DFT results

Mn in an interstitial position (Mn_i) in Si (charge +2, spin 5/2, about Td symmetry, nucleus: Mn with 10 Si at 2.48 to 2.77 Å, part of the defect and with the most spin) was studied in r2SCAN on HSE06 geometries (remark: transition-metal guests' couplings missed their lab check; the orbital term is left out, and may be large), where its A_iso(⁵⁵Mn) equals -49.8 MHz and its ⁵⁵Mn anisotropic hyperfine coupling b (A∥ = a + 2b) equals 0.00 MHz.
Within PBEsol on HSE06 geometries, Mn incorporated on the Hf sublattice (Mn_Hf) in m-HfO2 (charge +2, spin 5/2, about C1 symmetry, nucleus: Mn with 6 O at 1.83 to 2.05 Å, part of the defect and with the most spin) (remark: transition-metal guests' couplings missed their lab check; the orbital term is left out, and may be large) is found to have an A_iso(⁵⁵Mn) of -73.2 MHz and a ⁵⁵Mn anisotropic hyperfine coupling b (A∥ = a + 2b) of 3.77 MHz.
Within DD-PBE0 on HSE06 geometries, Mn incorporated on the Si sublattice (Mn_Si) in β-Si3N4 (charge 0, spin 3/2, about Cs symmetry, nucleus: Mn with 4 N at 1.80 to 1.85 Å, part of the defect and with the most spin) (remark: transition-metal guests' couplings missed their lab check; the orbital term is left out, and may be large) is found to have an A_iso(⁵⁵Mn) of -93.5 MHz and a ⁵⁵Mn anisotropic hyperfine coupling b (A∥ = a + 2b) of -34.3 MHz.